DFT results

2H-SnS2 (space group P-3m1) was studied in r2SCAN+D3(BJ), where its harmonic average of the effective mass of holes over crystal directions equals 1.093 m₀.

Within vdW-DF-C09, 15R-ZnS (+1.5% uniaxial strain along [0001]) is found to have a harmonic average of the effective mass of holes over crystal directions of 0.426 m₀. Experiment gives unstrained ZnS (phase not stated) a hole mass of 0.58 m_e.

Within rMS-RPBEl, rhombohedral Al6MoO12 (space group R-3, rhombohedral) (remark: doubtful) is found to have a harmonic average of the effective mass of holes over crystal directions of 2.682 m₀.

monoclinic Pb2Ti4O9F2 (space group C2/m, monoclinic) (-1% biaxial strain in the (010) plane) was studied in optB88-vdW, where its harmonic average of the effective mass of holes over crystal directions equals 1.844 m₀.

tetragonal Ba5Hf4O13 (space group I4/mmm, tetragonal) was studied in DFT-PBEsol (remark: doubtful), where its harmonic average of the effective mass of holes over crystal directions equals 1.452 m₀.

Within mTASK, Sr2TaNbN2O4 (space group P4cc) (at 7.5 GPa) (remark: doubtful) is found to have a harmonic average of the effective mass of holes over crystal directions of 0.453 m₀.

RbMg4Sb3 (space group P4/mmm) (+1% uniaxial strain along [001]) was studied in DFT-PBEsol, where its harmonic average of the effective mass of holes over crystal directions equals 0.534 m₀, its strain-induced change in total energy equals 0.283 meV per atom and its uniaxial stress (+ tensile, − compressive) equals 0.296 GPa.

Within DFT-PBEsol, HgMg2S2Se (space group R3m) is found to have a harmonic average of the effective mass of holes over crystal directions of 0.262 m₀.